r²SCAN's bands with HSE06's correction to the gap (without spin-orbit coupling) run on orthorhombic neodymium gallate, temperature: 300, carriers: electrons, doping: 19 (remark: 4f levels left out) finished: calculated band gap of the band structure used = 5.55 eV
r²SCAN's bands with HSE06's correction to the gap (without spin-orbit coupling) run on ilmenite-type LiNbO3 (R-3), temperature: 300, carriers: holes, doping: 19 finished: calculated band gap of the band structure used = 5.42 eV
r²SCAN's bands with HSE06's correction to the gap (without spin-orbit coupling) run on CuZn2AlS4 (I-42m, #121), temperature: 300, carriers: electrons, doping: 19 finished: calculated band gap of the band structure used = 3.14 eV